Computed values

* Sc-substituted wurtzite AlN (25% cation-site substitution), (0001) thin film under -1% biaxial strain, one quasirandom Al$_{36}$Sc$_{12}$N$_{48}$ supercell: r2SCAN+rVV10 average Born effective charge of Al perpendicular to the c axis 2.60 e, average cc component of the Born effective charge tensor of Al 2.72 e, average Born effective charge of Sc perpendicular to the c axis 2.99 e, average cc component of the Born effective charge tensor of Sc 3.21 e, average Born effective charge of N perpendicular to the c axis -2.70 e, average cc component of the Born effective charge tensor of N -2.84 e
* vacancy-compensated Al-doped HfO$_2$ (monoclinic, P21/c) with 6.25% Al on cation sites and 1.56% vacancies on O sites, epitaxially strained to the (111) plane of the polar phase at +1% biaxial strain, in its own lowest-energy orientation, single Hf$_{30}$Al$_2$O$_{63}$ SQS: r2SCAN+rVV10 (remark: the monoclinic phase is strongly distorted) average Born effective charge of Al 3.28 e, average Born effective charge of Hf 5.17 e, average Born effective charge of O -2.57 e
* wurtzite-structure AlN containing 25 at.% beryllium and 25 at.% hafnium relative to total cations, no applied stress, one SQS realization with cell contents Al$_{24}$Be$_{12}$Hf$_{12}$N$_{48}$: r2SCAN+rVV10 average Born effective charge of Al perpendicular to the c axis 2.65 e, average cc component of the Born effective charge tensor of Al 2.84 e, average Born effective charge of Be perpendicular to the c axis 1.88 e, average cc component of the Born effective charge tensor of Be 1.84 e, average Born effective charge of Hf perpendicular to the c axis 3.64 e, average cc component of the Born effective charge tensor of Hf 4.49 e
* HfO$_2$ in the tetragonal P42/nmc structure with Al replacing 12.5% of the cations, charge-balanced by vacancies on 3.12% of the O sites, epitaxially strained to the (111) plane of the polar phase at +2% biaxial strain, in its own lowest-energy orientation, single Hf$_{28}$Al$_4$O$_{62}$ SQS: r2SCAN+rVV10 (remark: the tetragonal cell is distorted, and is tetragonal only on average) average Born effective charge of Al 3.09 e, average Born effective charge of Hf 5.09 e, average Born effective charge of O -2.50 e
* wurtzite-structure AlN containing 8.33 at.% calcium and 8.33 at.% titanium relative to total cations, (0001) thin film under +2% biaxial strain, one quasirandom Al$_{40}$Ca$_4$Ti$_4$N$_{48}$ supercell: r2SCAN+rVV10 average Born effective charge of Al perpendicular to the c axis 2.60 e, average cc component of the Born effective charge tensor of Al 2.76 e, average Born effective charge of Ca perpendicular to the c axis 2.13 e, average cc component of the Born effective charge tensor of Ca 2.39 e, average Born effective charge of Ti perpendicular to the c axis 3.45 e, average cc component of the Born effective charge tensor of Ti 3.96 e
* AlN (wurtzite), film orientation (0001), biaxial strain ε = +3%: r2SCAN+rVV10 average Born effective charge of Al perpendicular to the c axis 2.54 e, average cc component of the Born effective charge tensor of Al 2.73 e, average Born effective charge of N perpendicular to the c axis -2.54 e, average cc component of the Born effective charge tensor of N -2.73 e
* wurtzite AlN with Y on 8.33% of the cation sites, (0001) film at -3% biaxial strain, one quasi-random Al44Y4N48 cell: r2SCAN+rVV10 average Born effective charge of Al perpendicular to the c axis 2.54 e, average cc component of the Born effective charge tensor of Al 2.68 e, average Born effective charge of Y perpendicular to the c axis 3.28 e, average cc component of the Born effective charge tensor of Y 3.33 e, average Born effective charge of N perpendicular to the c axis -2.60 e, average cc component of the Born effective charge tensor of N -2.73 e
* In-substituted wurtzite AlN (33.3% cation-site substitution), (0001) thin film under -3% biaxial strain, one quasirandom Al$_{32}$In$_{16}$N$_{48}$ supercell: r2SCAN+rVV10 average Born effective charge of Al perpendicular to the c axis 2.56 e, average cc component of the Born effective charge tensor of Al 2.71 e, average Born effective charge of In perpendicular to the c axis 2.68 e, average cc component of the Born effective charge tensor of In 2.84 e, average Born effective charge of N perpendicular to the c axis -2.60 e, average cc component of the Born effective charge tensor of N -2.75 e
* Ga-substituted wurtzite Al$_{0.75}$Sc$_{0.25}$N (8.33% cation-site substitution), (0001) thin film under -2% biaxial strain, one quasirandom Al$_{32}$Sc$_{12}$Ga$_4$N$_{48}$ supercell: r2SCAN+rVV10 average Born effective charge of Al perpendicular to the c axis 2.60 e, average cc component of the Born effective charge tensor of Al 2.71 e, average Born effective charge of Ga perpendicular to the c axis 2.62 e, average cc component of the Born effective charge tensor of Ga 2.72 e, average Born effective charge of Sc perpendicular to the c axis 3.03 e, average cc component of the Born effective charge tensor of Sc 3.18 e
* La-substituted wurtzite AlN (8.33% cation-site substitution), (0001) thin film under +2% biaxial strain, one quasirandom Al$_{44}$La$_4$N$_{48}$ supercell: r2SCAN+rVV10 average Born effective charge of Al perpendicular to the c axis 2.58 e, average cc component of the Born effective charge tensor of Al 2.74 e, average Born effective charge of La perpendicular to the c axis 3.80 e, average cc component of the Born effective charge tensor of La 3.85 e, average Born effective charge of N perpendicular to the c axis -2.68 e, average cc component of the Born effective charge tensor of N -2.83 e
* Mg-doped wurtzite AlN with 18.8% cation substitution and compensating N vacancies on 6.25% of N sites, no applied stress, one SQS realization with cell contents Al$_{39}$Mg$_9$N$_{45}$: r2SCAN+rVV10 average Born effective charge of Al perpendicular to the c axis 2.48 e, average cc component of the Born effective charge tensor of Al 2.58 e, average Born effective charge of Mg perpendicular to the c axis 1.77 e, average cc component of the Born effective charge tensor of Mg 2.06 e, average Born effective charge of N perpendicular to the c axis -2.50 e, average cc component of the Born effective charge tensor of N -2.65 e
* tetragonal (P42/nmc) Hf0.5Zr0.5O2 with Al on 6.25% of the cation sites and compensating vacancies on 1.56% of the O sites, clamped to the polar phase's (111) plane at -1% biaxial strain, in its own lowest orientation, one quasi-random Hf15Zr15Al2O63 cell: r2SCAN+rVV10 (remark: the tetragonal cell is distorted, and is tetragonal only on average) average Born effective charge of Al 3.27 e, average Born effective charge of Hf 5.19 e, average Born effective charge of Zr 5.30 e, average Born effective charge of O -2.60 e
* Gd-substituted wurtzite AlN (16.7% cation-site substitution), (0001) thin film under 0% biaxial strain, one quasirandom Al$_{40}$Gd$_8$N$_{48}$ supercell: r2SCAN+rVV10 average Born effective charge of Al perpendicular to the c axis 2.59 e, average cc component of the Born effective charge tensor of Al 2.71 e, average Born effective charge of Gd perpendicular to the c axis 3.22 e, average cc component of the Born effective charge tensor of Gd 3.42 e, average Born effective charge of N perpendicular to the c axis -2.70 e, average cc component of the Born effective charge tensor of N -2.83 e
* Gd-substituted wurtzite Al$_{0.75}$Sc$_{0.25}$N (12.5% cation-site substitution), no applied stress, one SQS realization with cell contents Al$_{30}$Sc$_{12}$Gd$_6$N$_{48}$: r2SCAN+rVV10 average Born effective charge of Al perpendicular to the c axis 2.65 e, average cc component of the Born effective charge tensor of Al 2.77 e, average Born effective charge of Gd perpendicular to the c axis 3.15 e, average cc component of the Born effective charge tensor of Gd 3.43 e, average Born effective charge of Sc perpendicular to the c axis 3.04 e, average cc component of the Born effective charge tensor of Sc 3.32 e
* Ga-substituted wurtzite Al$_{0.67}$Sc$_{0.33}$N (16.7% cation-site substitution), no applied stress, one SQS realization with cell contents Al$_{24}$Sc$_{16}$Ga$_8$N$_{48}$: r2SCAN+rVV10 average Born effective charge of Al perpendicular to the c axis 2.65 e, average cc component of the Born effective charge tensor of Al 2.73 e, average Born effective charge of Sc perpendicular to the c axis 3.01 e, average cc component of the Born effective charge tensor of Sc 3.27 e, average Born effective charge of Ga perpendicular to the c axis 2.66 e, average cc component of the Born effective charge tensor of Ga 2.86 e
* wurtzite AlN with Ga on 8.33% of the cation sites and Y on 8.33% of the cation sites, stress-free, one quasi-random Al40Ga4Y4N48 cell: r2SCAN+rVV10 average Born effective charge of Al perpendicular to the c axis 2.56 e, average cc component of the Born effective charge tensor of Al 2.70 e, average Born effective charge of Ga perpendicular to the c axis 2.59 e, average cc component of the Born effective charge tensor of Ga 2.72 e, average Born effective charge of Y perpendicular to the c axis 3.19 e, average cc component of the Born effective charge tensor of Y 3.29 e